Computed values

Task: estimate the Meep, on r2SCAN result for HfIrZn intermetallic in #63.
Answer: WGP extinction ratio at 248 nm 33.4 dB and TM transmittance of the wire-grid polarizer at 248 nm 45 %